Computed values

compound & space group & case & theory & result \\
\hline
TaMo5 & P-3m1 & - & rev-vdW-DF2 & calculated band gap 0.0 eV \\
NpAs & Fm-3m & (001) surface, 14.3 Å film & DFT (PBEsol) & net magnetic moment 1.9 μB/atom \\